Calculated properties

1. HfTiS$_{2}$Se$_{2}$ (space group P1, triclinic): GW (G₀W₀@HSE06) calculated band gap 0.90 eV
2. Rb$_{3}$Cr$_{3}$Se$_{2}$S$_{4}$ (space group P1, triclinic): DFT-PBEsol K$_{0}$ 55 GPa
3. Na$_{2}$HgBr$_{3}$Cl (space group Cm, monoclinic): hybrid DFT (HSE06) ΔH$_{f}$ -1.26 eV per atom
4. Ba$_{2}$PdCu (space group R3m, rhombohedral): DFT (r2SCAN) (remark: doubtful) Fermi-surface average of v$_{F}$ 3.568 10⁵ m/s
5. Li$_{2}$Sr$_{2}$PAs (space group P-6m2, hexagonal): DFT (r2SCAN) volume per atom 23.0 Å³ per atom
6. ordered Sc$_{0.25}$Al$_{0.75}$N (space group P3m1, trigonal), under biaxial strain of +1% in the (0001) plane: DFT (LDA) volume per atom 11.2 Å³ per atom
7. In$_{4}$CN$_{2}$O (space group I-42m, tetragonal): mBEEF volume per atom 16.1 Å³ per atom
8. ZnGa$_{2}$SiAs$_{4}$ (space group I-42m, tetragonal), under biaxial strain of +2% in the (100) plane: OFR2 volume per atom 22.3 Å³ per atom